- SiSe2 [C2/m]: SOGGA calculated band gap 0.0 eV; vs lab value: SiSe2 (phase not stated): band gap 2.4 eV
- OSc$_{2}$Zn [R$\bar{3}$m, #166]: hybrid DFT (HSE06) second-order elastic constant C$_{13}$ 63.57 GPa, second-order elastic constant C$_{33}$ 181.4 GPa, second-order elastic constant C$_{44}$ 81.25 GPa, Poisson's ratio (Voigt–Reuss–Hill average) 0.227, longitudinal sound speed in the polycrystalline material 6.602 km/s, transverse sound velocity v$_{t}$ of the polycrystalline aggregate 3.923 km/s